SnPt3S8 [C2/m] by HSE06+D3(BJ) → calculated Eg 1.46 eV
GaAlAsBi [R3m] by r2SCAN meta-GGA → calculated Eg 0.00 eV
CsKS [P4/nmm] by r2SCAN+D3(BJ) → calculated Eg 2.84 eV
CsMgAgS2 [Cmme], +1.5% (010) biaxial strain by TASK → calculated Eg 4.01 eV
NaIn3Sb2Te2 [P-4m2] by DFT (PBEsol) (remark: doubtful: the gap is so narrow that the bands may be crossed or inverted) → calculated Eg 0.09 eV
B6AsN5 [P31m] by r2SCAN meta-GGA → calculated Eg 4.08 eV
Ba3GaO [Pm-3m], on the lattice of Ca3GaO by OFR2 → calculated Eg 0.00 eV
LuGeBi [Cmcm], in the unit cell of YGeBi by HSEsol → calculated Eg 0.00 eV
pyrochlore lutetium titanate by HSEsol → calculated Eg 4.25 eV
ZrNb2ReS8 [P3m1], +1.6% biaxial strain in the (0001) plane by HISS → calculated Eg 0.00 eV
ZrCu2Ni2Ga [Imm2], +0.5% (001) biaxial strain by HSE12 → calculated Eg 0.00 eV
Hg3ZnTe4 [Amm2] by HSE06 hybrid DFT → calculated Eg 0.38 eV
Pb3HgTe4 [Pm] by GW (G0W0 from PBEsol) → calculated Eg 1.01 eV
Rb2PdSe2 [Immm] by DFT-LDA → calculated Eg 0.72 eV
BeGaAlSe4 [I-4], -0.8% (001) biaxial strain by B3LYP+SOC → calculated Eg 2.83 eV
MgSbO2F [P21/m] by DD-r2SCANH+SOC → calculated Eg 5.55 eV